Calculated properties

| Compound | System | Method | Remark | Trap energy ET − EV for the +2/0 transition, with EV of 4H-SiC [eV] | Trap energy ET − EV for the +1/0 transition, with EV of 4H-SiC [eV] |
|---|---|---|---|---|---|
| oxygen vacancy close to the interface between SiO2 and the polar faces of 4H-SiC (model 3) | 4.4 Å into the amorphous SiO2 from interface 2, the C face, (000-1), of 4H-SiC against SiO2, at a site bonded to 2 Si | HISS | one site in one model; one charge is only metastable; the same calculation in HSE06 missed its lab check | -0.18 | -1.20 |